Calculated properties

We ran DFT-LDA on a neutral Al vacancy defect (v_Al) (14-fold site) in orthorhombic Al3CoRu2 (space group No. 65) (24-atom cell) (remark: doubtful) and found that its near-Fermi-level density of states (DOS, window half-width ≈ 0.4 eV) is 0.858 states/eV per atom.
When a Bi-on-Sb substitution (Bi_Sb) in orthorhombic antimony sulphoiodide (space group No. 62) (1 in 8) is calculated with PBE+D3(BJ), the lattice parameter a is 8.428 Å, the unit-cell edge length b is 4.067 Å, the unit-cell parameter c is 10.14 Å, the ⟨d⟩ from the doped site to its 3 NNs is 2.741 Å and the lattice volume change on a per-atom basis is 0.468 %.